DFT results

Crystal	Space group	Method	Result
WSiC2	P63mc	DFT-PBEsol	density of states within about 0.2 eV of the Fermi level 0.461 states/eV per atom; shear modulus (Hill average) 96.49 GPa; Young's modulus (Hill average) 254.3 GPa; elastic constant C11 401.4 GPa; elastic constant C12 142.7 GPa; elastic constant C13 131.9 GPa
Co₂FeSi₆	P3̄m1	PET-OMat-S (machine-learned potential)	bulk modulus 143 GPa